Calculated properties

When CaTa2O6 in C2/m is calculated with DFT (r2SCAN), the electron effective mass m* is 1.22 m_0.
When gamma-CsPbI3 in Pnma is calculated with DFT (r2SCAN), the electron effective mass m* is 0.57 m_0.
We ran DFT-LDA on WMoS2Se2 in Pmc2_1 and found that its electron effective mass m* is 0.62 m_0.
We ran DFT (PBEsol) on BaZnSeS in P2/m and found that its electron effective mass m* is 0.32 m_0.
We ran HLE17 on ZrSn2S2Se4 in Cm and found that its electron effective mass m* is 0.99 m_0.
We ran r2SCAN+D3(BJ) on Ba3RaF8 in Pm-3m and found that its electron effective mass m* is 0.50 m_0.
We ran DFT (r2SCAN) on Mg3HfMn2N6 in C2/m (remark: not the ground state; doubtful) and found that its electron effective mass m* is 0.52 m_0.
When Sr2CaIn4O9 in R32 is calculated with DFT (r2SCAN), the electron effective mass m* is 0.31 m_0.
When Cs2SrMgBi2 in P-4m2 is calculated with hybrid DFT (HSE06), the electron effective mass m* is 0.13 m_0.
We ran BEEF-vdW on Tl2LiAgIBrCl2 in Pmm2 and found that its electron effective mass m* is 0.70 m_0.
When Mg6TeSe5 in C2/m is calculated with hybrid DFT (HSE06) (remark: doubtful), the electron effective mass m* is 0.27 m_0.
When Ca2CuAgTe2F2 in P-4m2 is calculated with DFT (r2SCAN), the electron effective mass m* is 0.26 m_0.
We ran rVV10 on a free-standing 2D crystal of Cu2MoSe4 in I-42m (1L) and found that its electron effective mass m* is 1.15 m_0.
When LiAgMoO4 in I-4 is calculated with DFT (PBEsol), the electron effective mass m* is 0.91 m_0.
When Sr2MgS2I2 in I4/mmm is calculated with DFT (r2SCAN), the electron effective mass m* is 0.42 m_0.
When NaRhS2 in P-3m1 is calculated with DFT (PBEsol), the electron effective mass m* is 0.36 m_0.
When chalcopyrite LiGaTe2 is calculated with r2SCAN+D3(BJ), the electron effective mass m* is 0.51 m_0.
We ran DFT (r2SCAN) on Au4In4Te3Se5 in P1 and found that its electron effective mass m* is 0.36 m_0.
We ran DFT (r2SCAN) on a free-standing 2D crystal of PtOF2 in Pca2_1 (1L) and found that its electron effective mass m* is 1.76 m_0.
We ran DFT (PBEsol) on Cs4N6BrCl in Cmmm and found that its electron effective mass m* is 0.71 m_0.
We ran DFT (PBEsol) on Li2SnPb3Cl10 in P1 and found that its electron effective mass m* is 0.66 m_0.
When Ba2AlSiP in P2_1/m is calculated with DFT (r2SCAN), the electron effective mass m* is 0.42 m_0.
When Bi5SbS2Te7 in Cm is calculated with HSE06+D3(BJ), the electron effective mass m* is 0.23 m_0.
When Pt2AgSe3 in P-3m1 is calculated with DFT (r2SCAN) (remark: doubtful: the gap is so narrow that the bands may be inverted), the electron effective mass m* is 0.17 m_0.
When a free-standing 2D crystal of LiScI4 in C2/m (2-layer-thick film) is calculated with HSE06+D3 (remark: doubtful), the electron effective mass m* is 0.73 m_0.
When a free-standing 2D crystal of AsSeCl in C2/m (3-layer-thick film) is calculated with HSE06+D3, the electron effective mass m* is 0.48 m_0.
When IrAlF6 in R-3 is calculated with DFT (PBEsol), the electron effective mass m* is 3.23 m_0.
When USOCl2 in R3m is calculated with MS2 (remark: doubtful), the electron effective mass m* is 6.63 m_0.
We ran HSE06+D3(BJ) on a free-standing 2D crystal of CuSO4 in P2_1/m (3-layer-thick film) (remark: not the ground state; doubtful) and found that its electron effective mass m* is 2.98 m_0.
When AgZnCdAlS4 in I-4 is calculated with DFT (PBEsol), the electron effective mass m* is 0.18 m_0.
When In2AlGa2P4As in Cm is calculated with PBEsol+D3(BJ), the electron effective mass m* is 0.09 m_0.
We ran DFT (r2SCAN) on BeHg3S4 in P-43m and found that its electron effective mass m* is 0.11 m_0.